Simulation summary

PET-OMat-S (machine-learned potential) run on trigonal HfN3Ti2 (P-3m1), neutral V(Hf), 24-atom cell, from the pure elements finished: formation energy = 2.6 eV
r2SCAN meta-GGA run on NiCu2Al (F-43m), neutral Cu vacancy (next to 4 Cu and 4 Ni), 32-atom cell, from the pure elements (remark: doubtful: it includes the strain energy of another functional's geometry) finished: formation energy = 1.3 eV
DFT (PBEsol) run on monoclinic GeO8Si3 (P2/m), neutral V(Si) (site 1 of 2), 48-atom cell, from the pure elements finished: formation energy = 14.4 eV
DFT (PBE) run on CsPbBr3 (I4/mcm), neutral Br-on-Pb antisite, 30-atom cell, from the pure elements (remark: doubtful) finished: formation energy = 3.7 eV
DFT (PBE) run on monoclinic Cu2InO4Sc (P2/m), neutral O(i), 32-atom cell, from the pure elements finished: formation energy = -0.3 eV
MACE-MPA-0 (machine-learned potential) run on delafossite CuInO2 (R-3m), neutral O(i), 28-atom cell, from the pure elements finished: formation energy = -0.4 eV
DFT (PBEsol) run on rhombohedral N5NbTi4 (R-3m), neutral V(N) (site 1 of 3), 40-atom cell, from the pure elements finished: formation energy = 2.1 eV
DFT (PBEsol) run on CCl4OSc4, neutral V(Sc) (next to 1 C, 3 Cl and 2 O) in a sheet, 20-atom cell, from the pure elements finished: formation energy = 2.9 eV
r2SCAN meta-GGA run on SnGe5Si2 (P3m1), neutral Ge vacancy (next to 4 Si), 32-atom cell, from the pure elements finished: formation energy = 2.8 eV
PET-OMat-S (machine-learned potential) run on tetragonal Al2PSb (P-4m2), neutral V(P), 32-atom cell, from the pure elements finished: formation energy = 3.5 eV
DFT (PBEsol) run on WRu (P-6m2), neutral Ru-on-W antisite, 36-atom cell, Ru-rich finished: formation energy = -0.4 eV
PET-MAD-S 1.6 (machine-learned potential) run on geversite (PtSb2), neutral N(i), 24-atom cell, Sb-rich finished: formation energy = 3.5 eV
PET-OMat-S (machine-learned potential) run on rhombohedral Au5Sb (R32), neutral V(Au) (next to 10 Au and 2 Sb), 24-atom cell, Au-rich finished: formation energy = 0.2 eV
PET-OMat-S (machine-learned potential) run on beta-N4Si3, neutral V(N) (site 1 of 2), 28-atom cell, Si-rich finished: formation energy = 2.9 eV
DFT-LDA run on cubic double perovskite Ba2CaO6Os, neutral V(Ba), 30-atom cell, from the pure elements (remark: doubtful) finished: formation energy = 6.2 eV
SevenNet-0 (machine-learned potential) run on trigonal HgTe2Zn (P3m1), neutral Te(Zn) (site 3 of 3), 36-atom cell, from the pure elements finished: formation energy = 1.4 eV